HfPd3Al2 in P-3m1, gold substituting for palladium (Au_Pd) (next to 7 Al, 1 Hf and 6 Pd), 1-in-18 replacement by r²SCAN-L (remark: doubtful: it includes the strain energy of another functional's geometry) -> substitutional energy 0.99 eV
Sc3SiSe2 in Immm, (100) surface plane, 7.6 Å slab by PET-OMat-S (machine-learned potential) -> surface energy γ 1.08 J/m²
Ba2SiGeN4 in I-4 by r²SCAN -> onset of the high-absorption region (α ≥ 10/μm) 3.474 eV, spectral reflectance at 589 nm 18.40 %, index of refraction at 589 nm 2.502, extinction coefficient k at 589 nm 0.000, index of refraction at 193 nm 2.525, extinction coefficient k at 193 nm 1.421
HfTiN2 in I41/amd, (001) surface plane, 8.7 Å slab by r²SCAN+rVV10 (remark: doubtful: it includes the strain energy of another functional's geometry) -> surface energy γ 1.91 J/m²
Li2TeI6 in R-3, isolated sheet, 1 monolayer by r²SCAN+D3(BJ) -> E_f -0.89 eV/atom
RuIr3 in P-6m2, Cu substituting for Ir (next to 12 Ir), 1 in 27 by r²SCAN+SOC (remark: doubtful) -> substitutional energy 0.22 eV
PtAlO4 in I41md, S substituting for O (next to 2 Al and 1 Pt), 1 in 16 by N12 (remark: doubtful: it includes the strain energy of another functional's geometry) -> substitutional energy 3.26 eV
Li2MgZnN2 in R3m, (11-20) surface plane, 5.2 Å slab by HSE -> EA 2.67 eV
Li2In4Bi2SeS3 in C2 by HSE -> volume 28.0 Å³ per atom
Na3GaI4 in I4/mmm, neutral Na-on-Ga antisite, 32-atom cell, from the pure elements by LAK (remark: doubtful: it includes the strain energy of another functional's geometry) -> formation enthalpy -2.22 eV
MgHgTe2 in C2/c by HSE -> E_f -0.58 eV/atom
WPt5Cu4 in P4/mmm, (110) surface, 7.8 Å film by BEEF-vdW -> electron work function 5.29 eV
Ba2Sr2SeTe3 in Cmmm by HSEsol -> computed electronic band gap 2.35 eV
MgZn4Se4Te in Cm, neutral missing selenium atom (v_Se) (site 4 of 4), 30-atom supercell, elemental reference states by HSE (remark: doubtful: it includes the strain energy of another functional's geometry) -> formation enthalpy 3.89 eV
CsLiTlBi in R3m, neutral missing lithium atom (v_Li), 32-atom supercell, elemental reference states by PET-OMat-S+D3(BJ) (machine-learned potential) -> formation enthalpy 0.98 eV
PbBi2Te4 in C2/m by rev-vdW-DF2 -> volume 34.8 Å³ per atom